Computed values

We ran transition-state theory on optB88-vdW//r²SCAN+rVV10 on tetrakis(dimethylamido)hafnium adsorbed on a full inhibitor layer of CF3COOH (bound by CF3COOH + OH* → C2O2F3* + H2O; 4.2 per nm²), less one molecule per cell, on a-HfO2 slab with 6.7 surface OH per nm² (in-plane cell area 1.19 nm², pressure of the gas 10 Pa) (remark: not checked against measurements; one patch of a glass that a learned potential made; with estimated vibrations) and found that its log10 of the equilibrium fractional coverage by the intact molecule, ignoring reactions (250 °C) is -4.6.
When the reaction O-[C3H9Si]* + SiH2(NEt2)2 → O-SiH2(NEt2)* + [C3H9Si]NEt2 (SiH2(NEt2)2 = bis(diethylamino)silane) at a full inhibitor layer of (dimethylamino)trimethylsilane (bound by SiMe3(NMe2) + H* → SiC3H9* + C2H7N; 2.8 per nm²), less one molecule per cell, on a-SiO2 slab with 4.1 surface OH per nm² (in-plane cell area 1.45 nm², pressure of the gas 10 Pa) is calculated with transition-state theory on ωB97M-V//r²SCAN+rVV10 (remark: not checked against measurements; from a constrained structure, not a true saddle; one patch of a glass that a learned potential made; the slab has a lower form; with estimated vibrations), the log10 of the rate constant of the reaction from the adsorbed state in s⁻¹ (250 °C) is -8.5.
We ran HSE06 on r²SCAN geometries on an In atom (neighbours O at 2.10, 2.11, 2.14 and 2.14 Å; nearest metal In at 2.93 Å; 1.91 Å from the defect) at an O vacancy (charge +1; the missing O was bonded to 2 In and 1 Zn; nearest metals In at 1.9 Å, In at 1.9 Å, Zn at 2.9 Å, Zn at 3.4 Å and Ga at 3.6 Å) in amorphous InGaZnO4 (remark: not checked against measurements; a learned potential made the glass; this method's Ga and In couplings were 30 to 70% too small in two measured radicals; the isotropic part lacks core polarization; this form is never the stable one in HSE06) and found that its isotropic ¹¹⁵In hyperfine coupling is 1199 MHz, its principal ¹¹⁵In hyperfine value (smallest in size) is 1106 MHz, its principal ¹¹⁵In hyperfine value (middle in size) is 1109 MHz and its principal ¹¹⁵In hyperfine value (largest in size) is 1382 MHz.
We ran r²SCAN ΔSCF on r²SCAN+rVV10 geometries on a C atom (in C2H6N; bonded to 3 H and N; one of 2 alike) of reacted Sn(NMe2)4 (split into C6H18N3Sn (on Si) and C2H6N (on Si)) on dimerized Si(100) (2×1) with a monolayer of H, one on each dimer atom (at a coverage of 0.85/nm²) (remark: its lab check passed, but had no case like this; other products may be lower) and found that its core-level C 1s binding energy (from the vacuum level of the adsorbate-free surface, calibrated to one measured line) is 289.80 eV.